First-principles data

r²SCAN+rVV10 run on C34H18O20Sr5 in P-1 finished: E_f = -0.89 eV/atom
r2SCAN meta-GGA run on Ba8IrPt2 in C2/m finished: E_f = -0.44 eV/atom
r2SCAN meta-GGA run on PdIn2 in Fm-3m finished: E_f = -0.48 eV/atom
r2SCAN meta-GGA run on Ga2IrSc in P2_1/m finished: E_f = -0.79 eV/atom
r2SCAN meta-GGA run on BiS3Sc6Se2 in C2/m finished: E_f = -1.76 eV/atom
r2SCAN meta-GGA run on AuCu3-type lanthanum tristannide finished: E_f = -0.56 eV/atom [lab value: formation enthalpy -60.6 kcal/mol (AuCu3 type)]
r²SCAN+rVV10 run on Ac2AgS4Tl in Cmcm finished: E_f = -1.66 eV/atom
r2SCAN meta-GGA run on Ba8Ge2In in C2/m finished: E_f = -0.42 eV/atom
r2SCAN meta-GGA run on Ca8PdPt2 in Cm finished: E_f = -0.55 eV/atom
r2SCAN meta-GGA run on zirconia (ZrO2) in C2/m finished: E_f = -3.61 eV/atom [lab value: ZrO2 (phase not stated): formation enthalpy -258.2 kcal/mol (298 K)]
r2SCAN meta-GGA run on YMg2AgAu4 in R-3m finished: E_f = -0.56 eV/atom
r2SCAN meta-GGA run on MgPd3Y2 in P-3m1 finished: E_f = -0.82 eV/atom
r2SCAN meta-GGA run on InRh2Sc in Fm-3m finished: E_f = -0.93 eV/atom
r²SCAN+U run on CoP3O9 in P212121 finished: E_f = -2.15 eV/atom
r2SCAN meta-GGA run on NpPt6B2 in P6/mmm finished: E_f = -0.66 eV/atom
r2SCAN meta-GGA run on BaPt5Sn3 in Cmcm finished: E_f = -0.65 eV/atom
r2SCAN meta-GGA run on La2IrAgIn in P21/m finished: E_f = -0.60 eV/atom
r²SCAN+U run on CsF6SrV in Imma finished: E_f = -3.55 eV/atom
r2SCAN meta-GGA run on KAl3Si3O10(OH)2 in Cc finished: E_f = -2.83 eV/atom [lab value: KAl3Si3O10(OH)2 (C2/c): formation enthalpy -5976.7 kJ/mol (298.15 K)]
r2SCAN meta-GGA run on AgPtZr in I4mm finished: E_f = -0.69 eV/atom
r2SCAN meta-GGA run on KDyMo2O8 in Pbcn finished: E_f = -2.65 eV/atom
r²SCAN+rVV10 run on AgKRbSb in P2_1/m finished: E_f = -0.47 eV/atom
r²SCAN+rVV10 run on C12H22B12Cl12N4 in P-1 finished: E_f = -0.45 eV/atom
r²SCAN+U run on Cr3Mn2O12 in P2_1/c finished: E_f = -1.72 eV/atom
r2SCAN meta-GGA run on Co4InSc in F-43m finished: E_f = -0.18 eV/atom
r2SCAN meta-GGA run on AlIrY2 in P2_1/m finished: E_f = -0.73 eV/atom
r²SCAN+rVV10 run on MgRaSb2Sr in Cmc2_1 finished: E_f = -1.12 eV/atom
r²SCAN+rVV10 run on K3Y3SnS8 in R-3m finished: E_f = -1.84 eV/atom
r²SCAN+rVV10 run on Cl6EuFr2Li in Fm-3m finished: E_f = -2.35 eV/atom
r²SCAN+rVV10 run on LaNpRb2S4 in P2/m finished: E_f = -2.06 eV/atom
r2SCAN meta-GGA run on MnMoTi2 in P4/mmm finished: E_f = -0.09 eV/atom
r2SCAN meta-GGA run on GaMg8Zn2 in C2/m finished: E_f = -0.06 eV/atom